Simulation summary

GeLa3 [Pm-3m]; GGA-PBE; total magnetic moment per atom: 0.00 μB per atom
B31 rhodium silicide; r²SCAN; total magnetic moment per atom: 0.00 μB per atom
Cr2O16Pb5V2 [C2]; r2SCAN+rVV10; total magnetic moment per atom: 0.00 μB per atom
AuLuO4 [Cmmm]; r2SCAN+rVV10; total magnetic moment per atom: 0.00 μB per atom
IrPt5Sn2 [I4mm]; r²SCAN; total magnetic moment per atom: 0.00 μB per atom
Cs7GdO5 [P1]; r²SCAN (remark: the magnetic order is undecided); total magnetic moment per atom: 0.54 μB per atom
Ag4Au3Pd2 [C2/m]; r2SCAN+rVV10; total magnetic moment per atom: 0.00 μB per atom
Ge3LaNi [I4mm]; DFT-LDA; total magnetic moment per atom: 0.00 μB per atom
Pt3Cd [Pmma]; GGA-PBE; total magnetic moment per atom: 0.00 μB per atom
EuNi2Ge2 [I4/mmm]; r²SCAN; total magnetic moment per atom: 0.00 μB per atom
GaIrLaSn2 [P4/nmm]; r²SCAN; total magnetic moment per atom: 0.00 μB per atom
CNi2ScSi [Cmcm]; r²SCAN; total magnetic moment per atom: 0.07 μB per atom